{"formula": "MnFe6Pd", "sg": "Pmm2", "xc": "PET-OMat-S (machine-learned potential)", "remark": "without LO-TO splitting", "highest phonon wavenumber at q = 0 (without LO–TO splitting) [cm⁻¹]": 290}